Computed values

[HSE06//r²SCAN+rVV10] initially bare GaN(10-10), after replacing 4.1 N per nm² by 3 Br each, reaction N(surface) + 3 HBr(g) → 3 Br(surface) + NH3(g), 0.99 nm² cell (remark: not checked against measurements; a rebuilt layer, which a real surface needn't reach): mean energy of reaction for building up this coverage from zero = -3.08 eV, coverage-averaged reaction energy, 3.0 nm⁻² → this coverage = -2.07 eV
[HSE06//r²SCAN+rVV10] 4H-SiC(11-20), clean before adsorbing 7.5 S nm⁻², reaction 1/2 S2(g) → S(surface), periodic surface cell, 1.07 nm² in area (remark: r2SCAN+rVV10 missed its lab check on metals): mean energy of reaction for building up this coverage from zero = -2.04 eV, coverage-averaged reaction energy, 3.7 nm⁻² → this coverage = -1.87 eV
[rev-vdW-DF2//r²SCAN+rVV10] germanium (100)-(2×1) whose dimers each hold one OH and one hydrogen, all OH on the same side of the row, after 1.6 OH per nm² are replaced by fluorine, reaction OH(surface) + 1/2 F2(g) → F(surface) + 1/2 O2(g) + 1/2 H2(g), periodic surface cell, 1.28 nm² in area (remark: r2SCAN+rVV10 missed its lab check on metals): mean energy of reaction for building up this coverage from zero = -0.55 eV
[RPBE//r²SCAN+rVV10] Si(100)-(2×1), with one Br on each dimer atom, after replacing 5.1 Br per nm² by F, reaction Br(surface) + HF(g) → F(surface) + HBr(g), 1.18 nm² cell (remark: r2SCAN+rVV10 missed its lab check on metals): mean energy of reaction for building up this coverage from zero = -0.28 eV, coverage-averaged reaction energy, 3.4 nm⁻² → this coverage = -0.16 eV
[RPBE//r²SCAN+rVV10] initially bare tetragonal SrTiO3(001), SrO-ended, after adsorbing 14.9 HF per nm², reaction HF(g) → HF(surface, split or whole), 1.21 nm² cell (remark: not checked against measurements; a rebuilt layer, which a real surface needn't reach): mean energy of reaction for building up this coverage from zero = -1.32 eV, coverage-averaged reaction energy, 9.9 nm⁻² → this coverage = -1.18 eV
[RPBE//r²SCAN+rVV10] α-Al2O3(1-102) (initially bare) after replacement of 0.8 O/nm² with 2 F per O, reaction O(surface) + F2(g) → 2 F(surface) + 1/2 O2(g), periodic surface cell, 1.22 nm² in area (remark: not checked against measurements): mean energy of reaction for building up this coverage from zero = -4.84 eV
[rev-vdW-DF2//r²SCAN+rVV10] rearranged form of bare C54-TiSi2(001), after adsorbing 5.1 O per nm², reaction 1/2 O2(g) → O(surface), 1.57 nm² cell (remark: not checked against measurements; a rebuilt layer, which a real surface needn't reach): mean energy of reaction for building up this coverage from zero = -4.06 eV, coverage-averaged reaction energy, 3.8 nm⁻² → this coverage = -4.01 eV